{"formula": "Na2CsNbO4", "sg": "I-42m", "case": "-1% biaxial strain in the (001) plane", "xc": "HISS", "lowest optical phonon at the zone centre (negative if imaginary) [cm⁻¹]": 94.03}
{"formula": "TaMn", "sg": "Pm-3m", "xc": "PBEsol", "volume [Å³/atom]": 13.9}
{"formula": "NbMo2Pt", "sg": "Ama2", "xc": "HSE06", "density of states within about 0.2 eV of the Fermi level [states/eV per atom]": 0.740}
{"formula": "ordered In0.5Ga0.5P0.75As0.25", "sg": "P-4m2", "xc": "OFR2", "calculated smallest direct gap [eV]": 0.849}
{"formula": "Sc3Cu2Zn", "sg": "P4/mmm", "case": "+0.5% uniaxial strain along [110]", "xc": "r2SCAN", "density of states within about 0.2 eV of the Fermi level [states/eV per atom]": 0.628, "energy relative to the unstrained cell [meV/atom]": 0.245, "uniaxial stress, positive in tension [GPa]": 0.607}
{"formula": "ordered Mo0.5W0.5O3", "sg": "Cmm2", "xc": "SG4", "remark": "doubtful: the cell and its end members may not have kept one structure", "energy of mixing from WO3 and MoO3 in the P-421m structure [meV/atom]": 4.275}
{"formula": "LaScGeO5", "sg": "C2/c", "xc": "rVV10", "mean electron mass [m_e]": 0.49}
{"formula": "ordered Hg0.5Zn0.5Se0.5S0.5", "sg": "Cc", "case": "-1.2% uniaxial strain along [010]", "xc": "DSH", "calculated band gap [eV]": 1.56}
{"formula": "hexagonal ZrO", "sg": "P-62m", "xc": "r2SCAN", "lowest optical phonon at the zone centre (negative if imaginary) [cm⁻¹]": 190.1}
{"formula": "ordered Sn0.5Ge0.5", "sg": "P-6m2", "xc": "r2SCAN", "volume [Å³/atom]": 28.8}
{"formula": "CaAl2B2O7", "sg": "R32", "xc": "r2SCAN", "volume [Å³/atom]": 13.1}
{"formula": "NaInSTe", "sg": "Cc", "xc": "MACE-MPA-0 (machine-learned potential)", "bulk modulus [GPa]": 25}
{"formula": "LiIrS2", "sg": "P-3m1", "xc": "HISS", "bulk modulus [GPa]": 86}
{"formula": "ordered ZnSe0.6S0.2Te0.2", "sg": "Cm", "case": "-1% biaxial strain in the (001) plane", "xc": "evGW0@r2SCAN", "calculated band gap [eV]": 2.42}
{"formula": "YRhPt", "sg": "Imma", "xc": "MACE-MPA-0 (machine-learned potential)", "lowest optical phonon at the zone centre (negative if imaginary) [cm⁻¹]": 53.95}
{"formula": "CdGa4As4Te", "sg": "R3m", "xc": "r2SCAN+D3(BJ)-ATM", "energy of formation [eV/atom]": -0.40}
{"formula": "ordered Ta0.5Nb0.5N", "sg": "Pmma", "xc": "HSE06", "energy of formation [eV/atom]": -1.24}
{"formula": "Cu5ZnSe", "sg": "P4/mmm", "xc": "r2SCAN", "phonon-limited resistivity at 300 K [μΩ cm]": 13.3}
{"formula": "ZrTiS4", "sg": "Imma", "xc": "PBEsol", "energy of formation [eV/atom]": -1.46}
{"formula": "CdSiN2", "sg": "I-42d", "xc": "HISS", "calculated smallest direct gap [eV]": 4.509}
{"formula": "LaH2I", "sg": "R-3m", "case": "+4.5% shear strain between [11-20] and [1-100]", "xc": "r2SCAN+D3(BJ)", "energy relative to the unstrained cell [meV/atom]": 4.895, "shear stress [GPa]": 1.678}
{"formula": "CrCu3As2", "sg": "P-4m2", "xc": "PET-OMat-S (machine-learned potential)", "energy of formation [eV/atom]": 0.01}
{"formula": "CsKCdO2", "sg": "C2/m", "xc": "MACE-MPA-0 (machine-learned potential)", "lowest optical phonon at the zone centre (negative if imaginary) [cm⁻¹]": 35.28}
{"formula": "Ge5C", "sg": "P21", "case": "+4.5% uniaxial strain along [010], other dimensions held", "xc": "PBEsol", "remark": "without LO-TO splitting", "top optical phonon [cm-1]": 513}
{"formula": "NaAlSnTe2Se2", "sg": "C2", "xc": "MS1", "mean electron mass [m_e]": 0.69}
{"formula": "TiPt2Ni", "sg": "I4/mmm", "xc": "PBEsol", "resistivity from phonons at 300 K (in the basal plane) [μΩ cm]": 18.32, "resistivity from phonons at 300 K (along c) [μΩ cm]": 11.04, "electron-phonon coupling constant λ": 0.200, "electrons' mean free path at 300 K [nm]": 9.555}
{"formula": "Hf2ZrTi6CN2", "sg": "Cm", "xc": "AM05", "volume [Å³/atom]": 14.8}
{"formula": "CsLiCdO2", "sg": "C2/m", "xc": "PBEsol", "calculated smallest direct gap [eV]": 1.763}
{"formula": "Sc2Ni2Ge", "sg": "Immm", "case": "+3% biaxial strain in the (010) plane", "xc": "HSE06", "density of states within about 0.2 eV of the Fermi level [states/eV per atom]": 0.430, "energy relative to the unstrained cell [meV/atom]": 19.23, "mean in-plane stress, positive in tension [GPa]": 6.378}
{"formula": "CaCd3ZnTe5", "sg": "R3m", "xc": "PBEsol", "calculated smallest direct gap [eV]": 0.849}
{"formula": "LiCuTe", "sg": "F-43m", "xc": "SG4", "volume [Å³/atom]": 19.3}
{"formula": "CoPt2Ni", "sg": "P4/mmm", "xc": "HISS", "remark": "doubtful", "volume [Å³/atom]": 13.7}